r2SCAN on HSE06 geometries predicts that an Os substitutional on Ga in GaN (charge +3, spin 1, about C3v symmetry, nucleus: Os with 4 N at 1.86 to 1.88 Å, part of the defect and with the most spin) (remark: transition-metal guests' couplings missed their lab check; the orbital term is left out, and may be large; the isotropic part lacks core polarization; in a test radical the isotropic part was over 25% off the all-electron value) has a ¹⁸⁹Os anisotropic hyperfine parameter b (A_∥ = a + 2b) of 4.77 MHz.

DD-PBE0 on HSE06 geometries predicts that Os on Ti's site in rutile TiO2 [P42/mnm] (charge +3, spin 1/2, about D2h symmetry, nucleus: Os with 6 O at 1.84 to 1.88 Å, part of the defect and with the most spin) (remark: transition-metal guests' couplings missed their lab check; the orbital term is left out, and may be large; the isotropic part lacks core polarization) has a ¹⁸⁹Os anisotropic hyperfine parameter b (A_∥ = a + 2b) of -78.7 MHz.